First-principles data

ZnIrTaMg (F4̄3m), (110) slab, 4.4 Å thin film by r²SCAN (remark: doubtful) → work function Φ 4.1 eV
Zn₂AuTi (Fm3̄m), (110) slab, 8.7 Å thin film by r²SCAN → average nearest-neighbor distance ⟨dNN⟩ 2.674 Å, z_max − z_min of the slab's atomic positions 7.606 Å, shortest interatomic distance d_min 2.633 Å
ScZr5N6 (C2/m), Sn substituting for Zr (site 3 of 3), 1 in 15 by r²SCAN → cell length a 5.611 Å, lattice constant b 9.715 Å, c 5.598 Å, average distance from the impurity site to the 6 nearest atoms 2.250 Å, relative variation of the volume per atom 0.433 %
ordered Mg₀.₆₂₅Zn₀.₃₇₅O (P2/m), neutral Mg vacancy (site 2 of 3), 32-atom simulation cell by HSE06 → computed widest DOS gap near the Fermi level EF 4.072 eV, computed HOMO-LUMO gap 0.141 eV, total magnetic moment per cell 2 μ_B, max. atomic spin moment ms 0.253 μ_B
AlAgTe₂ (I4̄2d), substitutional Ru on the Ag site, doped with 10% ruthenium by r²SCAN → cell length a 6.347 Å, c 12.14 Å, average distance from the impurity site to the 4 nearest atoms 2.694 Å, relative variation of the volume per atom -0.553 %
AlSiTe (R3̄m) by r²SCAN+rVV10 → hole effective mass (harmonic mean over directions) 0.345 mₑ
MgCaBa (I4mm), substitutional Cu on the Mg site, 1 of 9 replaced by BEEF-vdW (remark: doubtful: it includes the strain energy of another functional's geometry) → substitution energy E_sub 0.1 eV
HfCuNS (R3̄m), (112̄0) slab, 9.0 Å thin film by PET-OMat-S (machine-learned potential) → specific surface energy 0.9 J/m2
Ga₃Ir₃TiHf₂Ca₃ (Imm2) by TM (remark: doubtful: it includes the strain energy of another functional's geometry) → mixing enthalpy with respect to F4̄3m CaTiIrGa and F4̄3m CaHfIrGa -2.150 meV atom⁻¹
GaRh₅Sc₂B₂ (P4/mbm), substitutional C on the B site, 1 of 8 replaced by r²SCAN → cell length a 9.233 Å, c 3.071 Å, average distance from the impurity site to the 6 nearest atoms 2.171 Å, relative variation of the volume per atom -0.162 %
InGa3BP5 (R3m), (11-20) surface, 7.6 Å film by r²SCAN → specific surface energy 0.6 J/m2
La2InGe (Amm2) by GGA-PBEsol → density of states within about 0.2 eV of the Fermi energy 1.028 states/eV per atom, Fermi-surface average of vF 2.240 10⁵ m/s
Ca₂SrTe₃ (Immm), (001) slab, 20.4 Å thin film by HSE06 → computed lowest direct band-gap energy E_dir 2.054 eV
PdRb₂Cl₄F₂ (C2/m), substitutional K on the Rb site, 1 of 8 replaced by HSE12 → computed widest DOS gap near the Fermi level EF 3.057 eV, computed HOMO-LUMO gap 3.057 eV
Ni₄Ru (Immm), (010) slab, 3.5 Å thin film by PET-OMat-S (machine-learned potential) → specific surface energy 2.4 J/m2
Ag2CdSiSeTe3 (Cm), (010) surface, 13.1 Å film by r²SCAN+D3(BJ) → computed lowest direct band-gap energy E_dir 1.056 eV
Ti2Ta2NbRu5 (P4/mmm), (110) surface, 8.6 Å film by r²SCAN → computed E_gap 0.0 eV
ScHI₂ (R3m) by r²SCAN+D3(BJ) → hole effective mass (harmonic mean over directions) 1.195 mₑ, VRH shear modulus G 16.31 GPa, Young's modulus (Voigt–Reuss–Hill average) 41.20 GPa, C11 91.21 GPa, C12 31.86 GPa, C13 5.73 GPa
Zr2SeTe3 (Pm), sheet, 1 layer by r²SCAN+D3(BJ) → energy of cleavage 0.4 J/m2
In₃Ir₂ (P3̄m1), (0001) slab, 16.5 Å thin film by WC → density of states within about 0.2 eV of the Fermi energy 0.540 states/eV per atom
ZnCu₂Au (I4/mmm), (100) slab, 7.5 Å thin film by rMS-RPBEl → work function Φ 4.3 eV
LiTlCl4 (C2/m) by rVV10 → volume per atom 24 A^3/atom
Ga₂AuPdSr (Cmme), neutral Pd vacancy, 30-atom supercell, elemental reference states by r²SCAN → defect formation energy 1.5 eV
Sr2PdZn (R3m), neutral Pd-on-Zn antisite, 28-atom cell, from the pure elements by r²SCAN+D3(BJ)-ATM → defect formation energy -0.3 eV
AlNiPt₂Co₂ (C2/m) by HSE06 (remark: doubtful: it includes the strain energy of another functional's geometry) → formation energy from the elements -0.5 eV atom⁻¹
Ir₃Ba₂O₈ (C2/m) by GGA-PBEsol → Debye temperature ΘD from the average sound velocity 272.5 K
SrPb2Te3 (P-3m1) by SOGGA → C13 34.42 GPa, C33 61.53 GPa, C44 40.07 GPa, Hill-averaged Poisson ratio 0.265, speed of sound (longitudinal, polycrystalline) 3.212 km s⁻¹, vt (polycrystal) 1.815 km s⁻¹
BaMgS2O8 (R-3), neutral S vacancy, 48-atom cell by r²SCAN+D3(BJ) → total magnetic moment per cell 6 μ_B, max. atomic spin moment ms 1.434 μ_B
NaBaNb2O6 (P4/mmm) by r²SCAN → density of states within about 0.4 eV of the Fermi energy 0.182 states/eV per atom
PtLa₄SeS₂ (P2/m), substitutional Te on the Se site, 1 of 4 replaced by optB88-vdW (remark: doubtful: it includes the strain energy of another functional's geometry) → substitution energy E_sub 1.2 eV
Bi8Te3 (C2/m), Sn substituting for Bi (site 4 of 4), 1 in 24 by LDA (remark: doubtful: it includes the strain energy of another functional's geometry) → substitution energy E_sub 0.5 eV
Al₇P₆As (R3m), neutral P vacancy (site 5 of 6), 56-atom supercell, elemental reference states by LDA (remark: doubtful: it includes the strain energy of another functional's geometry) → defect formation energy 4.2 eV